At the r2SCAN meta-GGA level, the (012) surface of HfSnO4 (space group P21212) shows a surface formation energy of 1.7 J/m². At the r2SCAN meta-GGA level, Nb3Sb (space group Pm-3n, no. 223) shows a ρ_calc of 9.02 g/cc, an energy relative to competing phases of -140 meV atom⁻¹, a cohesive energy (E_coh) of 5.80 eV per atom and a DOS(EF) of 0.33 per eV per atom. Experimentally, it has a density of 9.126 g/cm³ (β-W). According to HSE06 hybrid DFT, Ga5Cd10Cu4LiS20 (space group I-4, no. 82) has a computed band gap of 1.9 eV. At the r2SCAN+rVV10 level, a (001) slab of Cd2SiTe4 (space group I-4, no. 82) shows a semilocal IP of 5.09 eV and a semi-local DFT electron affinity (EA) of 3.56 eV. At the r2SCAN, against HSE06's band edges level, an interstitial hydrogen atom in Al28SiC20 (space group R-3, no. 148) shows a defect donor level below the conduction band edge of 0.77 eV, an acceptor level above the VBM of 1.26 eV, a min(ET − EV, EC − ET) for the deepest defect level of 0.77 eV and a defect formation energy of the +1 hydrogen interstitial at the valence band edge with respect to gaseous H2 of 0.22 eV. At the r2SCAN meta-GGA level, a (10-11) slab of DyRbTe2 (space group R-3m, no. 166) shows a surface formation energy of 0.4 J/m². According to the study of doping limits (r2SCAN+rVV10, against HSE06's band edges), CaNaSb (space group P-62m, no. 189) has a p-type dopability limit above the valence band edge of -0.11 eV and an n-type doping limit below the CBM of 0.20 eV. According to r2SCAN meta-GGA, VGaSi22O48 (space group C2, no. 5) has a ρ_calc of 2.71 g/cc, an energy relative to competing phases of 25 meV atom⁻¹ and a cohesive energy (E_coh) of 6.36 eV per atom. According to r2SCAN meta-GGA, a (001) slab of ScSiSb (space group P4/nmm, no. 129) has a surface formation energy of 0.5 J/m². At the r2SCAN+rVV10 level, Ba3Ge2H2O6 (space group R-3m, no. 166) shows a magnetization M of 0.0 μB/atom. According to r2SCAN+rVV10, Hf5Rb4O12 (space group P-3, no. 147) has a formation enthalpy of -3.2 eV per atom. According to r2SCAN meta-GGA, Mn6B5C (space group Amm2) has a formation enthalpy of -0.3 eV per atom. According to HSE06 hybrid DFT, K3DyAs2O8 (space group P-3m1, no. 164) has an average volume per atom of 16 Å3/atom. At the HSE06 hybrid DFT level, Ga2Mn2Se5 (space group P-3m1, no. 164) shows a computed minimum direct band gap of 1.01 eV. At the r2SCAN+rVV10 level, Na6Ag4Mg5Si5O20 (space group I-4) shows a rigidity modulus of 34 GPa and a modulus of elasticity of 90 GPa. According to r2SCAN+rVV10, AlLuS3 (space group P-3m1, no. 164) has a ρ_calc of 4.35 g/cc, an energy relative to competing phases of 88 meV atom⁻¹ and a cohesive energy (E_coh) of 5.21 eV per atom. At the r2SCAN meta-GGA level, FeMn3V4 (space group Im-3m, no. 229) shows a rigidity modulus of 86 GPa and a modulus of elasticity of 198 GPa. According to r2SCAN meta-GGA, molybdenum(VI) oxide (MoO3) (space group P63cm, no. 185) has a magnetization M of 0.0 μB/atom. According to r2SCAN+rVV10, against HSE06's band edges, an interstitial hydrogen atom in BeSiB2As4 (space group I-4, no. 82) has a defect donor level below the conduction band edge of 0.73 eV, an acceptor level above the VBM of 0.70 eV, a min(ET − EV, EC − ET) for the deepest defect level of 0.70 eV and a H⁺ interstitial formation energy at the valence band edge of 1.72 eV. At the GGA-PBEsol level, Ta2PtC2 (space group I4/mmm) shows a computed band gap of 0.0 eV. According to r2SCAN meta-GGA, the (130) surface of ScIrZn (space group Cmcm) has a WF of 3.9 eV. At the r2SCAN meta-GGA level, Al2BaC2 (space group I4/mmm, no. 139) shows a magnetization M of 0.0 μB/atom. At the r2SCAN meta-GGA level, Rh5Cd2SiB2 (space group Pmm2) (no spin) shows a ρ_calc of 9.96 g/cc, a cohesive energy (E_coh) of 5.08 eV per atom and a DOS(EF) of 0.364 per eV per atom. According to HSE06 hybrid DFT, BeCu2SiSe2S2 (space group Pc, no. 7) has a computed band gap of 3.0 eV. According to r2SCAN meta-GGA, Al5Ag2Mn9 (space group P4mm, no. 99) has a computed band gap of 0.0 eV. According to the study of doping limits (r2SCAN+rVV10, against HSE06's band edges), In2BeMg3Li2Te8 (space group P-4, no. 81) has an n-type doping limit below the CBM of 0.99 eV, a p-type dopability limit above the valence band edge of 0.99 eV and a lesser of the p-type doping limit above EV and the n-type doping limit below EC of 0.99 eV. According to r2SCAN meta-GGA, In3Zn10Au14Li (space group R3, no. 146) has an energy relative to competing phases of 32 meV atom⁻¹ and a DOS(EF) of 0.21 per eV per atom. At the r2SCAN meta-GGA level, a (210) slab of Be4Se3S (space group P-43m, no. 215) shows a surface formation energy of 1.1 J/m². According to r2SCAN meta-GGA, Co4Fe5Si (space group Cmmm, no. 65) has a ρ_calc of 7.98 g/cc, an energy relative to competing phases of 16 meV atom⁻¹, a cohesive energy (E_coh) of 4.95 eV per atom and a DOS(EF) of 0.30 per eV per atom. At the r2SCAN meta-GGA level, Bi8La6O21 (space group C2/m, no. 12) shows a bulk modulus K of 34 GPa. At the r2SCAN meta-GGA level, the (102) surface of ScTaGe4 (space group Amm2) shows a r2SCAN energy change on adsorption of H2 without dissociation of -0.12 eV. According to r2SCAN meta-GGA, Ba5O4Te (space group Cmcm, no. 63) has a bulk modulus K of 39 GPa.